DFT results

ZrPtSe<sub>2</sub>Te<sub>2</sub> in P3m1, substitutional arsenic impurity at the selenium site (next to 3 Zr), 1 in 8
functional: r²SCAN+D3(BJ)
electronic density of states near the Fermi level (within about 0.4 eV): 0.183 states/eV per atom

RaCa<sub>2</sub>As<sub>2</sub> (radium calcium arsenide) in P-3m1, (11-20)-oriented surface, 4.9 Å film
functional: PET-MAD-S 1.6+D3(BJ) (machine-learned potential)
E<sub>surf</sub>: 0.8 J m-2